Within r2SCAN+rVV10, ErCl3 in Fddd is found to have a volumetric mass density of 3.84 g/cm3 and a formation energy with respect to competing phases of 16 meV/atom. When ErCl3 (monoclinic, C2/m) is measured, the density is 3.77 g/cm³ (298 K, X-ray density).